According to r²SCAN+rVV10, CmHBr2 (space group No. 194) has an average lattice vibration frequency projected onto Cm of 96 1/cm, a H phonon band center of 1025 1/cm and a Br phonon band center of 119 1/cm.
According to r²SCAN, ZnAlON (space group Pca21) (at 600 K) has a κph of 8.9 W/m-K, a κ_lat without phonon-isotope scattering of 9.2 W/m-K, a lattice contribution to the thermal conductivity with 100 nm grains of 6.3 W/m-K, a lattice thermal diffusivity αL of 2.9 mm²/s, a constant-volume volumetric heat capacity ρc_v of 3.10 MJ/(m³ K) and an anharmonic phonon linewidth as a percentage of phonon frequency (weighted by heat capacity) of 1.7.